First-principles data

0.25 ML O(hcp)/Ru(0001)-(2×2), surface Ru atom (bonded to 9 Ru, and to Cl of the adsorbate; 1.2 Å below the adsorbate-free surface's top heavy atom; one of 4 alike) beside reacted WCl6 (split into Cl4W (on O and Ru) and 2 × Cl (on Ru)), θ = 0.99 nm⁻² | RPBE ΔSCF on r2SCAN+rVV10 geometries (remark: its lab check passed, but had no case like this; other products may be lower) | Ru 3d5/2 binding energy (referenced to the Fermi level, calibrated to one measured line): 279.60 eV | ΔBE(Ru 3d5/2) vs. the substrate peak: -0.39 eV